PBEsol on HSE06 geometries predicts that substitutional iron on the titanium site in anatase TiO2 (charge -2, spin 2, about D2d symmetry, nucleus: O with 2 Ti at 1.83 to 1.91 Å and 1 Fe at 2.04 Å, 2.04 Å from the atom with the most spin, mean of 4 alike) has a ¹⁷O isotropic hyperfine coupling constant of -13.9 MHz, a ¹⁷O anisotropic hfi parameter (A∥ − a)/2 of -1.86 MHz, an oxygen-17 quadrupole coupling constant (QCC) of -1.24 MHz and a spin-up minus spin-down electron count in the atom's Voronoi cell of 0.075 electrons. DD-PBE0 on HSE06 geometries gives the carbon–copper complex (C_Si–Cu_i) in alpha-quartz SiO2 in No. 154 (charge +2, spin 1/2, about C1 symmetry, nucleus: O with 2 Si at 1.62 to 1.64 Å, 2.49 Å from the atom with the most spin) a ¹⁷O isotropic hyperfine coupling constant of -5.73 MHz, a ¹⁷O anisotropic hfi parameter (A∥ − a)/2 of -1.52 MHz, an oxygen-17 quadrupole coupling constant (QCC) of -5.00 MHz and a spin-up minus spin-down electron count in the atom's Voronoi cell of 0.005 electrons. HSE predicts that substitutional cobalt on the hafnium site in baddeleyite-type HfO2 (charge -1, spin 2, about C1 symmetry, nucleus: O with 3 Hf at 2.12 to 2.22 Å and 1 Co at 2.17 Å, 2.17 Å from the atom with the most spin) has a ¹⁷O isotropic hyperfine coupling constant of -9.84 MHz, a ¹⁷O anisotropic hfi parameter (A∥ − a)/2 of -3.70 MHz, an oxygen-17 quadrupole coupling constant (QCC) of -1.30 MHz, a η of 0.41, a spin-up minus spin-down electron count in the atom's Voronoi cell of 0.085 electrons and a spin-up minus spin-down s occupation in the atom's PAW sphere of 0.005 electrons. HSE gives As on Al's site in alpha-Al2O3 in R-3c (charge -3, spin 1/2, about C1 symmetry, nucleus: O with 4 Al at 1.83 to 2.00 Å, 2.89 Å from the atom with the most spin) (remark: this charge is never the stable one) a ¹⁷O isotropic hyperfine coupling constant of -65.4 MHz, a ¹⁷O anisotropic hfi parameter (A∥ − a)/2 of -6.22 MHz, an oxygen-17 quadrupole coupling constant (QCC) of 2.21 MHz, a η of 0.12, a spin-up minus spin-down electron count in the atom's Voronoi cell of 0.065 electrons and a spin-up minus spin-down s occupation in the atom's PAW sphere of 0.007 electrons. r2SCAN on HSE06 geometries gives a nitrogen interstitial defect in bixbyite In2O3 (charge 0, spin 1/2, about C1 symmetry, nucleus: O with 1 N at 1.34 Å and 2 In at 2.07 to 2.34 Å, part of the defect, 1.34 Å from the atom with the most spin) (remark: in a test radical the isotropic part was over 25% off the all-electron value) a ¹⁷O isotropic hyperfine coupling constant of -50.4 MHz and a ¹⁷O anisotropic hfi parameter (A∥ − a)/2 of -60.4 MHz. PBEsol on HSE06 geometries predicts that substitutional chromium on the gallium site in beta-Ga2O3 (charge +2, spin 1/2, on the Ga site with 4 O at a mean 1.84 Å, about Cs symmetry, nucleus: O with 1 Cr at 1.69 Å and 1 Ga at 2.14 Å, 1.69 Å from the atom with the most spin) has a ¹⁷O isotropic hyperfine coupling constant of 0.46 MHz, a ¹⁷O anisotropic hfi parameter (A∥ − a)/2 of -7.26 MHz and a spin-up minus spin-down electron count in the atom's Voronoi cell of 0.007 electrons. HSE gives a carbon interstitial defect in monoclinic ZrO2 (charge +3, spin 1/2, about C1 symmetry, nucleus: O with 4 Zr at 2.10 to 2.32 Å, 2.48 Å from the atom with the most spin) (remark: this charge is never the stable one) a ¹⁷O isotropic hyperfine coupling constant of -19.0 MHz, a ¹⁷O anisotropic hfi parameter (A∥ − a)/2 of -5.79 MHz, an oxygen-17 quadrupole coupling constant (QCC) of -1.26 MHz, a η of 0.78, a spin-up minus spin-down electron count in the atom's Voronoi cell of 0.039 electrons and a spin-up minus spin-down s occupation in the atom's PAW sphere of 0.002 electrons. DD-PBE0 on HSE06 geometries gives Ag on Ga's site in InGaZnO4 in P2/m (Ga and Zn ordered in rows, charge -1, spin 1/2, about Cs symmetry, nucleus: O with 2 Zn at 1.91 Å, 1 Ga at 1.96 Å and 1 Ag at 2.23 Å, 2.23 Å from the atom with the most spin) a ¹⁷O isotropic hyperfine coupling constant of -23.5 MHz, a ¹⁷O anisotropic hfi parameter (A∥ − a)/2 of -11.5 MHz, an oxygen-17 quadrupole coupling constant (QCC) of 0.47 MHz and a spin-up minus spin-down electron count in the atom's Voronoi cell of 0.062 electrons. HSE predicts that the nitrogen–nitrogen complex (N_O–N_O) in ZnO (charge -1, spin 1/2, about Cs symmetry, nucleus: O with 4 Zn at 1.96 to 2.02 Å, 3.22 Å from the atom with the most spin, mean of 2 alike) has a ¹⁷O isotropic hyperfine coupling constant of -5.44 MHz, a ¹⁷O anisotropic hfi parameter (A∥ − a)/2 of -2.87 MHz, an oxygen-17 quadrupole coupling constant (QCC) of 0.29 MHz, a η of 0.35, a spin-up minus spin-down electron count in the atom's Voronoi cell of 0.016 electrons and a spin-up minus spin-down s occupation in the atom's PAW sphere of 0.001 electrons. PBEsol on HSE06 geometries gives Fe on Hf's site in HfZrO4 in Pc (polar orthorhombic phase, Hf and Zr in alternate (001) planes, charge -1, spin 5/2, about C1 symmetry, nucleus: O with 1 Fe at 2.10 Å, 2 Zr at 2.13 to 2.29 Å and 1 Hf at 2.23 Å, 2.1 Å from the atom with the most spin) a ¹⁷O isotropic hyperfine coupling constant of -8.90 MHz, a ¹⁷O anisotropic hfi parameter (A∥ − a)/2 of -2.29 MHz, an oxygen-17 quadrupole coupling constant (QCC) of 1.11 MHz and a spin-up minus spin-down electron count in the atom's Voronoi cell of 0.100 electrons. DD-PBE0 on HSE06 geometries predicts that an oxygen divacancy (V_O–V_O) in HfSiO4 in No. 141 (charge -3, spin 1/2, about C1 symmetry, nucleus: O with 1 Si at 1.62 Å and 2 Hf at 2.17 to 2.36 Å, 3.7 Å from the atom with the most spin) has a ¹⁷O isotropic hyperfine coupling constant of -13.5 MHz, a ¹⁷O anisotropic hfi parameter (A∥ − a)/2 of -1.68 MHz and a spin-up minus spin-down electron count in the atom's Voronoi cell of 0.030 electrons.